ruthenium (0001) surface with an ordered (2×2) oxygen adlayer in hcp hollows at 1/4 monolayer coverage, reaction Ru(tmm)(CO)3 → Ru(tmm)(CO)2* + CO* (Ru(tmm)(CO)3 = tricarbonyl(trimethylenemethane)ruthenium) at a full inhibitor layer of (dimethylamino)trimethylsilane (bound by SiMe3(NMe2) → SiC3H9* + C2H6N*; 1.1 per nm²), at a gas pressure of 10 Pa, in a 1.76 nm² simulation cell
functional: transition-state theory on optB88-vdW//r2SCAN+rVV10
remark: not checked against measurements; a higher saddle may lie on the way; from a constrained structure, not a true saddle; the inhibitors move aside, over an unknown barrier; the product can fall back, so it assumes a further step that takes 1 s; with estimated vibrations
log10 of net reaction events per site per second at 150 °C, disregarding competing reactions: 1.5
log10 of net reaction events per site per second at 250 °C, disregarding competing reactions: -1.6
log10 of net reaction events per site per second at 350 °C, disregarding competing reactions: -3.9

clean W(110) surface, reaction [C6H5N]H* + Ta(NtBu)(NMe2)3 → [C6H5N]Ta(NtBu)(NMe2)2* + HNMe2 (Ta(NtBu)(NMe2)3 = (tert-butylimido)tris(dimethylamido)tantalum) at a full inhibitor layer of aniline (bound by aniline → C6H6N* + ½ H2; 2.7 per nm²), less one molecule per cell,, 1.48 nm² surface unit cell
functional: optB88-vdW//r2SCAN+rVV10
remark: not checked against measurements
final-state energy with products adsorbed, relative to reactants at infinite separation: -1.33 eV
ΔE, separated reactants → separated products: -0.91 eV

amorphous HfO2 surface with an OH density of 6.7 nm⁻², reaction O-H* + HfCl4 → O-HfCl3* + HCl at a full inhibitor layer of octylphosphonic acid (bound by OctPO3H2 + OH* → PC8H17O3* + H* + H2O; 5.0 per nm²), 1.19 nm² surface unit cell
functional: HSE06-D3(BJ)//r2SCAN+rVV10
remark: not checked against measurements; a surface atom is drawn up, over an unknown barrier; from a constrained structure, not a true saddle; one patch of a glass that a learned potential made; the reference layer relaxed to a lower form
TS energy relative to separated reactants: 5.05 eV
reaction barrier from the adsorbed state: 5.48 eV
ETS(inhibited) − ETS(uninhibited), each at its best site: 6.82 eV

non-crystalline Si3N4 with 4.3 surface NH2 and 4.3 surface NH per square nanometer, reaction N-H* + HfCl4 → N-HfCl3* + HCl at a full inhibitor layer of octylphosphonic acid (bound by OctPO3H2 + NH2* → PC8H18O3* + NH3; 4.3 per nm²), less one molecule per cell,, 1.16 nm² surface unit cell
functional: optB88-vdW//r2SCAN+rVV10
remark: not checked against measurements; its edge-sharing tetrahedra may be unusually reactive; one patch of a glass that a learned potential made; the reference layer relaxed to a lower form; the slab has a lower form
TS energy relative to separated reactants: 1.30 eV
reaction barrier from the adsorbed state: 1.79 eV
ETS(inhibited) − ETS(uninhibited), each at its best site: 2.52 eV
final-state energy with products adsorbed, relative to reactants at infinite separation: 1.25 eV
ΔE, separated reactants → separated products: 1.21 eV

Ge(100)-(2×1):H with one H per dimer atom, reaction Ge-H* + Hf(NMe2)4 → Ge-NMe2* + HfH(NMe2)3 (Hf(NMe2)4 = tetrakis(dimethylamido)hafnium), at a gas pressure of 10 Pa, in a 1.28 nm² simulation cell
functional: transition-state theory on r2SCAN+rVV10
remark: this method missed its lab check on sticking probabilities; a lower path may exist; with estimated vibrations
lg(A/s⁻¹) for the forward reaction of the adsorbed reactant, T = 250 °C: 12.6
base-10 logarithm of the unimolecular rate constant from the adsorbed state in s⁻¹ at 250 °C: 2.5

clean (100)-oriented TiN surface, reaction C2H2N3* + H2 → triazole + H* at a full inhibitor layer of 1,2,4-triazole (bound by triazole → C2H2N3* + ½ H2; 5.6 per nm²), at a gas pressure of 10 Pa, in a 1.78 nm² simulation cell
functional: transition-state theory on r2SCAN+rVV10
remark: this method missed its lab check on layers' densities and losses
activation energy from the local Arrhenius slope for gaseous product desorption at 250 °C: 1.20 eV
log10 of the prefactor of desorption of the gaseous product in s⁻¹ at 250 °C: 18.4
log10 of the rate coefficient for desorption of the gaseous product in s⁻¹ at 250 °C: 6.8

amorphous MoO3 with 4.1 OH per nm² (a model of molybdenum's native oxide), carrying the product of O-H* + Ru(C6H6)(chd) → O-Ru(C6H6)(chd·H)*, reaction Ru(C6H6)(chd·H)* + H2 → RuH(C6H6)* + chd·H2, 1.46 nm² surface unit cell
functional: rev-vdW-DF2//r2SCAN+rVV10
remark: not checked against measurements; one patch of a glass that a learned potential made; the precursor's own reaction is doubtful
final-state energy with products adsorbed, relative to reactants at infinite separation: 1.16 eV
ΔE, separated reactants → separated products: 1.88 eV
net reaction energy with reactants and products at infinite separation and the surface annealed: 1.53 eV
gaseous product desorption energy: 0.73 eV

methyl-terminated amorphous SiO2 with residual OH (2.8 Si-CH3 and 1.4 OH per nm²), a model of SiOCH, reaction O-H* + Ni(dmap)2 → O-Ni(dmap)* + Hdmap (Ni(dmap)2 = bis(1-dimethylamino-2-propoxo)nickel), 1.45 nm² surface unit cell
functional: optB88-vdW//r2SCAN+rVV10
remark: not checked against measurements; one patch of a glass that a learned potential made; the slab may have a lower form
final-state energy with products adsorbed, relative to reactants at infinite separation: -0.90 eV
ΔE, separated reactants → separated products: 0.33 eV
gaseous product desorption energy: 1.23 eV

rutile SnO2(110) terminated by 4.7 terminal and 4.7 bridging OH groups per nm², reaction O-H* + Hf(NMe2)4 → O-Hf(NMe2)3* + HNMe2 (Hf(NMe2)4 = tetrakis(dimethylamido)hafnium), at a gas pressure of 10 Pa, in a 1.29 nm² simulation cell
functional: transition-state theory on r2SCAN+rVV10
remark: this method missed its lab check on sticking probabilities; a lower, reacted state exists; an upper limit; no saddle was found; sensitive to the slab's thickness
log10 of the reaction probability at 250 °C: 0.0

clean Cu(111) surface, reaction Ru(chd)(CO)3 → Ru(CO)3* + chd* (Ru(chd)(CO)3 = tricarbonyl(1,3-cyclohexadiene)ruthenium) at a full inhibitor layer of pyridine (bound by pyridine → C5H4N* + ½ H2; 4.7 per nm²), at a gas pressure of 10 Pa, in a 1.48 nm² simulation cell
functional: transition-state theory on r2SCAN+rVV10
remark: not checked against measurements; a surface atom is drawn up, over an unknown barrier; from a constrained structure, not a true saddle; the final products' energy is unknown; with estimated vibrations
log10 of net reaction events per site per second at 150 °C, disregarding competing reactions: -39.0
log10 of net reaction events per site per second at 250 °C, disregarding competing reactions: -31.6
log10 of net reaction events per site per second at 350 °C, disregarding competing reactions: -26.5

H-terminated Si0.5Ge0.5(100)-(2×1) (one H per dimer atom), reaction Ge-H* + Si3H8 → Ge-SiH(SiH3)2* + H2, 1.22 nm² surface unit cell
functional: rev-vdW-DF2//r2SCAN+rVV10
remark: not checked against measurements; one random arrangement of the alloy
final-state energy with products adsorbed, relative to reactants at infinite separation: -0.72 eV
ΔE, separated reactants → separated products: -0.66 eV
gaseous product desorption energy: 0.06 eV

amorphous TiO2 with 4.1 OH per nm², carrying the product of O-H* + Ru(cymene)(chd) → O-Ru(cymene)(chd·H)*, reaction Ru(cymene)(chd·H)* + H2 → RuH(cymene)* + chd·H2, 1.46 nm² cell, gas at 10 Pa
functional: transition-state theory on rev-vdW-DF2//r2SCAN+rVV10
remark: not checked against measurements; a lower path may exist; an approximate top, which may be no true saddle; one patch of a glass that a learned potential made
log10 of net reaction events per site per second at 150 °C, disregarding competing reactions: -10.5
log10 of net reaction events per site per second at 250 °C, disregarding competing reactions: -8.0
log10 of net reaction events per site per second at 350 °C, disregarding competing reactions: -6.3
log10 of net reaction events per site per second at 450 °C, disregarding competing reactions: -5.1

bare CoSi2(111) with the surface stacking sequence Si/Co/Si, reaction MoCl5 → MoCl4* + Cl* at a full inhibitor layer of aniline (bound by aniline → C6H6N* + H*; 3.6 per nm²), less one molecule per cell,, at a gas pressure of 10 Pa, in a 1.10 nm² simulation cell
functional: transition-state theory on rev-vdW-DF2//r2SCAN+rVV10
remark: not checked against measurements; from a constrained structure, not a true saddle; with estimated vibrations
kB T² d ln k/dT for the reaction from the adsorbed state at 400 °C: 0.57 eV
base-10 logarithm of the unimolecular rate constant from the adsorbed state in s⁻¹ at 400 °C: 8.9
log10(k_rev/s⁻¹) at 400 °C: 2.5
log10 of the reaction probability at 400 °C: -0.2

amorphous Al2O3 with 7.2 OH per nm², carrying the product of O-H* + Ru(EtCp)(dmpd) → O-Ru(EtCp)* + Hdmpd, H2 adsorbed, 1.11 nm² cell
functional: r2SCAN+rVV10
remark: not checked against measurements; a bond of the adsorbed molecule is much longer than in the gas; one patch of a glass that a learned potential made; the slab has a lower form
molecular E_ads, negative for exothermic adsorption: -0.22 eV

disordered RuO2 on Ru(0001) with an OH density of 3.8 nm⁻² (ruthenium native-oxide model), H2 adsorbed on a full inhibitor layer of aniline (bound by aniline + OH* → C6H6N* + H2O; 3.8 per nm²), at a gas pressure of 10 Pa, in a 1.57 nm² simulation cell
functional: transition-state theory on optB88-vdW//r2SCAN+rVV10
remark: r2SCAN+rVV10 missed its lab check on layers' densities and losses; its electronic state is in doubt; one patch of a glass that a learned potential made
log10 of the fractional coverage of physisorbed or chemisorbed intact molecules in equilibrium with the gas at 250 °C, not counting reactions: -8.3

OH-terminated a-Ta2O5 (4.7 groups/nm²) following O–H* + Mo[NC(CH3)3]2[N(CH3)2]2(g) → O–Mo[NC(CH3)3]2[N(CH3)2]* + HN(CH3)2(g), reaction Mo(NtBu)2(NMe2)* + H2 → MoH(NtBu)(NHtBu)(NMe2)*, 1.27 nm² surface unit cell
functional: r2SCAN+rVV10
remark: one patch of a glass that a learned potential made; the reference surface relaxed to a lower form; the slab has a lower form
dTS(H–N) of the bond formed in the reaction: 1.33 Å
dTS(Mo–H) of the bond formed in the reaction: 1.84 Å
transition-state distance of the cleaved H-H bond: 1.12 Å
lower limit of the transition-state imaginary frequency: 1339 cm^-1